Simulation summary

## ordered Hf0.5Zr0.5N (space group P4/mmm), (110) face, film thickness 4.6 Å
PBE results
E_vac − E_F: 2.83 eV

## cubic indium germanate, Mg-on-In substitution, 1 out of 8
PBEsol results
unit-cell edge length a: 9.749 angstrom
mean dopant–neighbour distance over the 2 closest atoms: 2.049 angstrom
volume change per atom: -0.526 %

## ordered NbW0.5Mo0.5 (space group Cmm2), (010) face, film thickness 6.9 Å
PBEsol results
remark: doubtful: it includes the strain energy of another functional's geometry
surface energy σ: 3.11 J/m2

## ordered Sn0.1875Si0.3125Ge0.5 (space group Pmm2), Sb-on-Si substitution (site 3 of 4), 1 out of 10
PBE results
remark: doubtful
substitution energy: 0.42 eV

## WTiC2 (space group R-3m)
PBE results
unit-cell edge length a: 3.069 angstrom
unit-cell parameter c: 15.12 angstrom
D_calc: 10.32 g/cc
average nearest-neighbor distance: 2.172 angstrom
shortest interatomic distance: 2.170 angstrom

## BaPd2As2 (barium palladium arsenide) (space group P2/m), neutral Ba vacancy, 30-atom supercell, referenced to the pure elements
PBE results
remark: doubtful: it includes the strain energy of another functional's geometry
energy of formation: 3.28 eV

## Ga2PAs (space group R3m), neutral P-on-As antisite (site 1 of 2), 32-atom cell, from the pure elements
r2SCAN results
remark: doubtful: it includes the strain energy of another functional's geometry
energy of formation: -0.15 eV

## AgAuSn (space group I4mm), (100) surface, 9.2 Å film
revPBE results
E_vac − E_F: 3.92 eV

## B1 lanthanum monoselenide, (110) face, film thickness 12.8 Å
PBEsol results
average DOS within approximately ±0.2 eV of the Fermi level: 0.612 states/eV per atom

## ordered W0.5Mo0.5N (space group P6_3/mmc), neutral Mo vacancy, 32-atom supercell, referenced to the pure elements
PBE results
energy of formation: -0.65 eV

## Ga4Al2N3P3 (space group Cm), C substituting for N (site 2 of 3), 11.1% C
PBEsol results
remark: doubtful
average DOS within approximately ±0.4 eV of the Fermi level: 0.089 states/eV per atom

## ordered Hf0.5Ti0.5Ge (space group Amm2), (010) face, film thickness 3.8 Å
r2SCAN+rVV10 results
remark: doubtful: it includes the strain energy of another functional's geometry
surface energy σ: 1.92 J/m2

## ordered Ge0.125Si0.875 (space group Pm), neutral Si vacancy (site 3 of 7), in the germanium-rich limit, using a cell of 32 atoms
LDA results
remark: doubtful: it includes the strain energy of another functional's geometry
energy of formation: 3.67 eV

## HfS5SeZr (space group Pm), two-dimensional crystal, 2-layer-thick film
rev-vdW-DF2 results
remark: doubtful
ionization potential: 5.79 eV

## TaNb3V2C6 (tantalum niobium vanadium carbide) (space group C2/m)
r2SCAN results
remark: doubtful: it includes the strain energy of another functional's geometry
formation energy: -0.63 eV per atom

## MoS3TeW (space group Imm2), neutral Mo vacancy (site 1 of 2), 24-atom supercell, referenced to the pure elements
PBEsol results
remark: doubtful: it includes the strain energy of another functional's geometry
energy of formation: 6.44 eV

## ordered Zr0.5Ti0.5Te2 (space group C2/m)
LDA results
average DOS within approximately ±0.4 eV of the Fermi level: 0.447 states/eV per atom
ΔH_mix relative to ZrTe2 (P-3m1) and TiTe2 (P-3m1): 15.39 meV atom⁻¹

## Si (space group Ia-3), As substituting for Si, 1 in 32
MS2 results
remark: doubtful: it includes the strain energy of another functional's geometry
substitution energy: 0.39 eV

## 1T-PtSe2 (space group P-3m1), sheet, 3 layers
LDA+SOC results
remark: doubtful
average DOS within approximately ±0.2 eV of the Fermi level: 0.187 states/eV per atom

## PtCuAl4 intermetallic (space group I422), (100) face, film thickness 6.0 Å
revPBE results
calculated energy band gap: 0.00 eV

## CdHg2S2Se2Zn (space group Pmm2)
PET-OMAD-S (machine-learned potential) results
mean atomic volume: 25.1 A^3/atom

## BeCdSSe (space group R3m), (11-20) face, film thickness 3.9 Å
PBE+D3(BJ) results
ionization potential: 6.20 eV

## Be3S2Se3TeZn3 (space group P31m)
HSE06@PBE results
calculated energy band gap: 3.56 eV

## ordered WSe1.5S0.5 (space group Cm), two-dimensional crystal, 1 monolayer
GLLB-SC results
effective mass of electrons: 0.40 m₀